Computed values

compound & symmetry & case & functional & result \\
\hline
Al₂Ga₃BP₆ & Pmm2, no. 25 & - & PBEsol & direction-averaged hole mass mh (harmonic mean) 0.284 mₑ; G_VRH 55.34 GPa; Young's modulus E in the Hill approximation 138.8 GPa; Voigt-Reuss-Hill Poisson ratio ν_VRH 0.254; empirical Vickers hardness estimate 8.356 GPa \\
AcZn₂VN₄ & I4̄2m, no. 121 & +1% [001] uniaxial strain & r2SCAN & calculated minimum vertical band gap 1.841 eV \\